Compound, Space group, System, Functional, Remark, Result
isolated gallium adatom on an unsupported 2H-MoTe2 monolayer, -, -, HSE06, the defect holds the carrier little better than the perfect sheet does; a charge is only barely stable; such values missed their lab check, transition level above valence band (0/-1) 1.49 eV; transition level below conduction band (0/-1) 0.08 eV; transition level relative to the vacuum level (0/-1) -3.73 eV
NiAl, "Pm-3m, cubic", "Si–O complex, with Si substituting for Al and O sitting off-center in the Ni vacancy,, CsCl type structure, 108-site supercell, 4.56 Å apart, on lattice sites 4.75 Å apart, sharing no host neighbours, O beside 4 Al and 1 Ni", r2SCAN, -, change in the relaxation volume on pairing 0.2 Å³; largest displacement of a host atom 0.30 Å; Bader charge of Si 0.19 e; shortest Si-Ni distance 2.39 Å; displacement of Si off the lattice site 0.02 Å; Bader charge of O -1.72 e
HF2⁻ attack on a Sc(OH)F(H2O)-OSc(OH)2(H2O) cluster representing Sc2O3 with Sc–O bond rupture in aqueous medium, -, "3 further explicit waters, etchant at 1 mol/L, a path on which the metal first binds the new group", ωB97M-V/SMD//B3LYP-D4, "this method missed its lab check; the change with temperature is unreliable; the metal has fewer neighbors than in many solids, so may react far more easily than its film; the metal may hold too few waters; ωB97M-V's barriers on metals are below measured ones; forms with a further bridge, which can be much lower, were left out", "log10 of the Eyring rate per bond in s⁻¹ (80 °C, 1 mol/L of etchant) 5.0"
"clean NiSi(010) (Pnma setting, b the shortest axis)", -, "Cl atom (bonded to W, and to Si of the surface; one of 2 alike) of intact adsorbed WCl5, coverage 0.89 per nm²", RPBE ΔSCF on r2SCAN+rVV10 geometries, "its lab check passed, but had no case like this; the thin slab distorts; the surface is metastable, as it has a lower form; at best metastable, as a reacted form is lower", "core-level Cl 2p3/2 binding energy (from the Fermi level, calibrated to one measured line) 199.14 eV"
Si(100)-(2×1):Br with one Br per dimer Si atom, -, "one impact of a neutral 50 eV Ar atom, incident at 55° from the normal, on a line that passes 1.80 Å from Br 2.1 Å above the top and 1.84 Å from Br 2.1 Å above the top, slab at 0 K, depths below the host's highest atom, negative above it", r2SCAN molecular dynamics, "one trajectory, not a mean", kinetic energy of the projectile (at 26 fs) 46.81 eV; kinetic energy of the projectile (at 30.4 fs) 42.75 eV; kinetic energy of the projectile (at 77.1 fs) 38.77 eV; kinetic energy of the projectile (at 104.2 fs) 18.69 eV; kinetic energy of the projectile (at 133.9 fs) 13.17 eV; kinetic energy of the projectile (at 224.8 fs) 13.81 eV
*CHCCHCHCCH2C → *CCH2CCHCHCC + *H over Ir(100), -, -, rev-vdW-DF2, this method missed its lab check, activation barrier from the adsorbed reactant 0.98 eV
amorphous In-Ga-Zn-O (In:Ga:Zn = 5:1:6), -, "O atom (bonded to 2 In and 2 Zn; 3.29 Å from the defect) at an O vacancy with one H 3.3 Å away (charge -1; as H on metal; the missing O was bonded to 2 In and 2 Zn; the metals nearest to the vacant site are In at 1.6 Å, Zn at 1.8 Å, Zn at 2.0 Å, Zn at 2.3 Å and Zn at 3.6 Å)", r2SCAN, "such values missed their lab check; a learned potential made the glass; it may ionize in a larger cell; metals trap two of the electrons, and in HSE06 such forms are almost never as stable as charge +1", quadrupole coupling C_Q of ¹⁷O 2.47 MHz; field-gradient asymmetry η 0.29
(0001)-oriented β-Si3N4 capped with F and NH at respective areal densities of 6.0 and 6.0 per nm², -, "etch step (*N)SiF3 + HCl(g) → *NH + SiClF3(g) (HCl breaking the last Si-N back bond; once the site has reacted with 2 HF), 1.50 nm² cell", HSE06-D3(BJ)//r2SCAN+rVV10 with a CCSD(T) cluster correction, not checked against measurements, "adsorption energy before reaction (negative if bound) -0.27 eV; reaction energy (from the separated reactants to the separated products) -0.20 eV; reaction energy (from the separated reactants to the adsorbed products, before desorption) -0.51 eV; desorption energy of the gaseous product 0.31 eV"
Ge, -, "substitutional N atom paired with a substitutional Al atom, net spin 0 μB at charge 0 and 1 μB at charge -1", r2SCAN, one charge is never the lowest (negative U), mass-weighted displacement ΔQ between the charge states (0/-1) 4.90 amu^½ Å; largest displacement of an atom between the charge states (0/-1) 0.50 Å
reaction SiH3Cl* → SiH3* + Cl* on Si-terminated CoSi2(111) precovered with 1.8 PF3 per nm², -, 1.12 nm² cell, harmonic transition-state theory on r2SCAN+rVV10//rev-vdW-DF2, the same calculation in rev-vdW-DF2 missed its lab check on clean surfaces' barriers, "log10 of the forward rate constant in s⁻¹ (200 °C) 3.9; log10 of the forward rate constant in s⁻¹ (300 °C) 5.3; log10 of the forward rate constant in s⁻¹ (400 °C) 6.3; log10 of the backward rate constant in s⁻¹ (300 °C, per site at unit coverages) -0.9; log10 of the reaction probability per collision from the gas (300 °C, if the layer doesn't block it) -6.9"
carbon-bridged OSG (SiCOH) with bridging CH2:O = 1:3 (model Si32C16O48H32), -, "one HF molecule, at one cell's bottleneck, in a ring of 11 Si, 5 C and 6 O atoms, centred 1.52 Å from the nearest atom of the undisturbed glass, closest contact F to H 2.17 Å", r2SCAN+rVV10, not checked against measurements; the glass is a bond-switching model, "barrier to permeation (highest point of the easiest path through the glass, relative to the free gas) -0.16 eV; barrier to diffusion (highest point of the easiest path through the glass, relative to the lowest site) 0.44 eV; zero-point correction to the barrier to permeation 0.04 eV"
adsorbed Ir monomer on Ag(111) stretched biaxially by 1.5%, -, -, r2SCAN+rVV10, functionals disagree on its spin, distance to the nearest Ag atom (at its lowest site) 2.62 Å; height above the clean surface's outermost atom (at its lowest site) 1.89 Å; Bader charge (at its lowest site) -0.25 e; magnitude of its Hirshfeld spin moment (at its lowest site) 1.68 μB; energy in the hcp hollow less that in the fcc hollow 0.009 eV